| formula | case | theory | remark | surface density of contacts between the film's O and the electrode's Ru [per nm²] | minimum d(O–Ru) across the interface (film O, electrode Ru) [Å] | mean interfacial bond length between film O and electrode Ru [Å] | surface density of contacts between the film's Al and the electrode's Ru [per nm²] | minimum d(Al–Ru) across the interface (film Al, electrode Ru) [Å] | mean interfacial bond length between film Al and electrode Ru [Å] |
|---|---|---|---|---|---|---|---|---|---|
| zero-bias MIM junction of FE Hf0.5Zr0.5O2(111) (Pca2_1) with Ru(0001) on both sides | 6 cation planes thick, ordered alloy, hcp Ru strained to fit the film, abrupt single-domain model, polarization counted from cubic fluorite, with Al in place of all the outermost cations and 1/2 O removed for each outermost cation at its top interface, polarized toward the top interface, at the interface that the polarization points toward | r²SCAN+rVV10 | not checked against measurements | 8.8 | 2.03 | 2.15 | 24.3 | 2.58 | 2.88 |